Simulation summary

When Ba2HfS4 (I4/mmm) is calculated with optPBE-vdW, the mean atomic volume is 27.9 Å3/atom.

When calcite (calcium carbonate) ((10-10) biaxial strain, ε_∥ = +2.25%, ε_⊥ = 0) is calculated with PET-MAD-S 1.6 (machine-learned potential), the strain energy per atom is 6.833 meV atom⁻¹ and the mean in-plane stress (negative in compression) is 3.763 GPa.

When AgSnGaF6 (P312) (-1% (11-20) biaxial strain) is calculated with DFT-LDA, the mean atomic volume is 14.4 Å3/atom.

We ran PBEsol+D3 on Al3P2As (C222) and found that its directionally averaged hole effective mass (harmonic mean) is 0.301 m0.